Simulation summary

Crystal & Symmetry & Method & Longest distance from Ru to its first shell of neighbours [Å] \\
\hline
marcasite-type RuAs2 & Pnnm & PBEsol & 2.469 \\